Computed values

Within r2SCAN, static, by perturbation theory, CdNaBSe3 in Cc, No. 9 is found to have a powder-averaged static d of 19.84 pm/V and a largest static d for like polarisations of 38.10 pm/V.

Within r2SCAN, static, by perturbation theory, C2H4B7N7 in Pm, No. 6 is found to have a powder-averaged static d of 7.51 pm/V and a largest static d for like polarisations of 10.93 pm/V.

RbSbS2 in Cc, No. 9 was studied in r2SCAN, static, by perturbation theory, where its powder-averaged static d equals 9.14 pm/V and its largest static d for like polarisations equals 20.35 pm/V.

Within r2SCAN, static, by perturbation theory, Cd2SiTe4 in I-4 is found to have a powder-averaged static d of 73.78 pm/V and a largest static d for like polarisations of 100.81 pm/V.